First-principles data

- ordered Ga0.25Al0.75Sb (space group Cm): DD-RSH-CAM theoretical band gap 0.98 eV
- In2AlGaN3Sb (space group Cm), on the lattice of In2AlGaN3As: DFT (r2SCAN) (remark: without LO-TO splitting) highest zone-center phonon frequency 667 cm-1